Calculated properties

compound; space group; functional; result
Na₄Mn₃TaS₈; R3̄m; DFT (r2SCAN); "mean Bader charge (Na) 0.86 e; mean Bader charge (Mn) 1.32 e; mean Bader charge (Ta) 2.26 e; mean Bader charge (S) -1.21 e"
Sc₅Ru₄Zn; P4/mmm; DFT (r2SCAN); energy of formation -0.6 eV/atom
Nb₂Pd₉Sb; P4/mmm; DFT (r2SCAN); "absorption of a small sphere in water (400 to 700 nm) 9.8 μm²/μm³; absorption of a small sphere in water (700 to 1350 nm) 3.1 μm²/μm³"
CsZn₄Sb₃O₁₂; R3; DFT (r2SCAN); "electrons per atom (filled shells, Cs 5p) 5.9; band centre from the valence band top (filled shells, Cs 5p) -5.65 eV; electrons per atom (filled shells, Zn 3d) 9.9; band centre from the valence band top (filled shells, Zn 3d) -4.07 eV; electrons per atom (filled shells, Sb 5s) 0.7; band centre from the valence band top (filled shells, Sb 5s) -8.08 eV"
SrCaMg₂Ni; P4/mmm; DFT (r2SCAN); "states at the Fermi level per eV per atom of its element (Sr 4d) 0.94; states at the Fermi level per eV per atom of its element (Ca 3d) 0.38; states at the Fermi level per eV per atom of its element (Ni 3d) 0.35"
BaAu₄Si₂; Cmmm; DFT (r2SCAN); "interband ε2 (3 eV) 12; interband ε2 (5 eV) 5.7"
Nb₂Pd₃; I4/mmm; DFT (r2SCAN); "field gradient Vzz (Nb) -0.67 ×10²¹ V/m²; field gradient's asymmetry (Nb) 0.00; quadrupole coupling size (Nb) 5.16 MHz; highest NQR line (Nb) 0.860 MHz"
YbPd₃B; Pm3̄m; DFT (r2SCAN); energy of formation -0.6 eV/atom
Li₆Gd(BO₃)₃; P2₁/c; DFT (r2SCAN); energy of formation -2.7 eV/atom
Tl4BiPa3O12; Im-3m; r2SCAN + SOC; "valence split off energy 0.032 eV; valence spin splitting 0.00 meV; valence spin splitting coefficient α 0.00 eV Å; conduction spin splitting 0.00 meV; conduction spin splitting coefficient α 0.00 eV Å"
HfZr₃O₈; P1; DFT (r2SCAN); "calculated least direct gap slope with log volume -1.19 eV; hydrostatic bulk modulus 209 GPa"
LaYUO6; P-31c; DFT (r2SCAN); "electrons per atom (filled shells, La 5d) 1.0; band centre from the valence band top (filled shells, La 5d) -2.33 eV; electrons per atom (filled shells, La 4f) 0.2; band centre from the valence band top (filled shells, La 4f) -1.38 eV; electrons per atom (filled shells, Y 4d) 1.1; band centre from the valence band top (filled shells, Y 4d) -2.21 eV"
KLiAgCl₃; P2₁/m; r2SCAN+rVV10; "electron mass (along b) 0.47 m_e; electron mass (at 16° from the normal to the bc plane) 0.65 m_e; electron mass (at 16° from c) 0.67 m_e"
Ca₃Pd₂Pt; Cmmm; DFT (r2SCAN); "states at the Fermi level per eV per atom of its element (Ca 3d) 0.21; states at the Fermi level per eV per atom of its element (Pd 4d) 0.14; states at the Fermi level per eV per atom of its element (Pt 5d) 0.14"
EuAt₂·2H₂O; C2/c; DFT (r2SCAN); energy of formation -1.2 eV/atom
HgTaSe₂; P6̄m2; r2SCAN+rVV10; energy of formation -0.6 eV/atom
BaSbS₂F; P1̄; r2SCAN+rVV10; "nearest neighbours (Sb–S) 2.37 Å; nearest neighbours (Ba–F) 2.64 Å"
FrAs2; C2/m; r2SCAN + SOC; "valence spin splitting 0.00 meV; valence spin splitting coefficient α 0.00 eV Å; conduction spin splitting 0.00 meV; conduction spin splitting coefficient α 0.00 eV Å"
Rb2ZnH4; Pnma; DFT (r2SCAN); energy of formation -0.3 eV/atom
Y7Sn3C2; I4/mmm; DFT (r2SCAN); "mean Bader basin volume (Y) 17.1 Å³; mean Bader basin volume (Sn) 47.4 Å³; mean Bader basin volume (C) 18.8 Å³"
YPt₂O₄; I4₁/a; DFT (r2SCAN); "electrons per atom (filled shells, Y 4d) 1.1; band centre from the Fermi level (filled shells, Y 4d) -4.43 eV; electrons per atom (filled shells, Pt 5d) 8.1; band centre from the Fermi level (filled shells, Pt 5d) -3.02 eV; electrons per atom (filled shells, O 2p) 4.9; band centre from the Fermi level (filled shells, O 2p) -4.21 eV"
Cu₄ZnSn; F4̄3m; DFT (r2SCAN); "interband ε2 (0.5 eV) 38; interband ε2 (0.75 eV) 55; interband ε2 (1 eV) 63; interband ε2 (1.25 eV) 83; interband ε2 (1.5 eV) 46; interband ε2 (2 eV) 18"
CaZn₃Ga₂; Immm; DFT (r2SCAN); "unscreened plasma energy of free electrons 4.49 eV; least unscreened plasma energy over polarisations 4.03 eV; lowest plasmon 13.03 eV; plasmonic quality −ε1/ε2 at 633 nm 0.14; sunlight absorbed by an opaque piece 34 %; daylight through a 10 nm film 13 %"
Ag₂SeCl; P2₁/c; DFT (r2SCAN); "electron mass (at 5° from [10−1]) 0.51 m_e; electron mass (along b) 0.88 m_e; electron mass (at 4° from [101]) 3.3 m_e"
Ni₃Zn₅; I4/mmm; DFT (r2SCAN); states at the Fermi level 0.35 per eV per atom
CeCl₂F; C2/c; r2SCAN+U; "nearest neighbours (Ce–F) 2.27 Å; nearest neighbours (Ce–Cl) 2.93 Å"
MgFeRhPd; F4̄3m; DFT (r2SCAN); "magnetisation 0.85 T; spin polarisation at Fermi level -76 %"
CaTiV(PO₄)₃; Cc; r2SCAN+U; energy of formation -2.9 eV/atom
W2Rh3Ir3; Amm2; DFT (r2SCAN); "permittivity at 633 nm (ε1) 21; permittivity at 633 nm (ε2) 38"
ScRh₈; I4/mmm; DFT (r2SCAN); net moment 0.2 μB/atom
AuScO₃; Cmmm; r2SCAN + SOC; "valence spin splitting 0.00 meV; valence spin splitting coefficient α 0.00 eV Å; conduction spin splitting 0.00 meV; conduction spin splitting coefficient α 0.00 eV Å"
C₇H₈ClNO₃S; Cc; r2SCAN+rVV10; "quadrupole coupling size (S) 1.87 MHz; highest NQR line (S) 0.942 MHz; field gradient Vzz (Cl) 34.4 ×10²¹ V/m²; field gradient's asymmetry (Cl) 0.13; quadrupole coupling size (Cl) 68.0 MHz; highest NQR line (Cl) 34.1 MHz"